Simulation summary

Compound & Symmetry & System & Method & Remark & Nearest-neighbour Ni–P distance, charge state +2 [Å] & Nearest-neighbour Ni–P distance, charge state +1 [Å] & Nearest-neighbour Ni–P distance, charge state -1 [Å] \\
\hline
Ga3AlP4 & P-43m & interstitial Ni, an ordered alloy & DD-RSH-CAM & this charge state isn't settled & 2.35 & 2.40 & 2.40 \\